Simulation summary

Task: estimate the anisotropic Eliashberg theory in PBEsol result for hexagonal CdLuPd [#189].
Answer: superconducting temperature by anisotropic Eliashberg theory 0.8 K

Task: estimate the anisotropic Eliashberg theory in PBEsol result for CuAu-type HgZr.
Answer: superconducting temperature by anisotropic Eliashberg theory 0.8 K

Task: estimate the anisotropic Eliashberg theory in PBEsol result for hexagonal Be3Pd2Sc [#191].
Answer: superconducting temperature by anisotropic Eliashberg theory 11.1 K

Task: estimate the anisotropic Eliashberg theory in PBEsol result for cubic CdPo [#225].
Answer: superconducting temperature by anisotropic Eliashberg theory 4.7 K

Q: What does anisotropic Eliashberg theory in PBEsol give for PbAs3 [R-3m]?
A: The superconducting temperature by anisotropic Eliashberg theory is 0.2 K.

Q: What does anisotropic Eliashberg theory in PBEsol give for Pd6PbSe2 [I4mm]?
A: The superconducting temperature by anisotropic Eliashberg theory is 0.4 K.

Task: estimate the anisotropic Eliashberg theory in PBEsol result for tetragonal PPdZr4 [#124].
Answer: superconducting temperature by anisotropic Eliashberg theory 1.4 K

Task: estimate the anisotropic Eliashberg theory in PBEsol result for hexagonal AlB2 [#191].
Answer: superconducting temperature by anisotropic Eliashberg theory 2.5 K

Task: estimate the anisotropic Eliashberg theory in PBEsol result for Ta2ReB2 [P4/mbm].
Answer: superconducting temperature by anisotropic Eliashberg theory 0.7 K

Q: What does anisotropic Eliashberg theory in PBEsol give for cubic HgNa2Pb [#216]?
A: The superconducting temperature by anisotropic Eliashberg theory is 0.0 K.

Q: What does anisotropic Eliashberg theory in PBEsol give for cubic AlLiSc2 [#225]?
A: The superconducting temperature by anisotropic Eliashberg theory is 0.0 K.

Task: estimate the anisotropic Eliashberg theory in PBEsol result for CaRu2P2 [I4/mmm].
Answer: superconducting temperature by anisotropic Eliashberg theory 0.0 K

Q: What does anisotropic Eliashberg theory in PBEsol give for rhombohedral ordered Zr0.75Ti0.25N [#166]?
A: The superconducting temperature by anisotropic Eliashberg theory is 9.2 K.

Task: estimate the anisotropic Eliashberg theory in PBEsol result for rhombohedral Ag3Na2Pt [#166].
Answer: superconducting temperature by anisotropic Eliashberg theory 0.0 K

Q: What does anisotropic Eliashberg theory in PBEsol give for cubic IrLu2Rh [#225]?
A: The superconducting temperature by anisotropic Eliashberg theory is 0.0 K.

Task: estimate the anisotropic Eliashberg theory in PBEsol result for cubic InLi2Mg [#225].
Answer: superconducting temperature by anisotropic Eliashberg theory 0.2 K

Task: estimate the anisotropic Eliashberg theory in PBEsol result for orthorhombic Ag2Cd [#63].
Answer: superconducting temperature by anisotropic Eliashberg theory 0.0 K

Task: estimate the anisotropic Eliashberg theory in PBEsol result for ThHg2 [P63/mmc].
Answer: superconducting temperature by anisotropic Eliashberg theory 0.0 K

Q: What does anisotropic Eliashberg theory in PBEsol give for Ni3S2 [R32]?
A: The superconducting temperature by anisotropic Eliashberg theory is 0.0 K.

Q: What does anisotropic Eliashberg theory in PBEsol give for trigonal Be3Cu2Ru [#164]?
A: The superconducting temperature by anisotropic Eliashberg theory is 2.0 K.

Q: What does anisotropic Eliashberg theory in PBEsol give for RaIn2Ga2 [I4/mmm]?
A: The superconducting temperature by anisotropic Eliashberg theory is 0.0 K.

Task: estimate the anisotropic Eliashberg theory in PBEsol result for orthorhombic IrSiTi [#62].
Answer: superconducting temperature by anisotropic Eliashberg theory 5.6 K

Task: estimate the anisotropic Eliashberg theory in PBEsol result for orthorhombic Ba2GeSi2Zn [#44].
Answer: superconducting temperature by anisotropic Eliashberg theory 2.2 K

Q: What does anisotropic Eliashberg theory in PBEsol give for trigonal AgBLi2 [#164]?
A: The superconducting temperature by anisotropic Eliashberg theory is 13.1 K.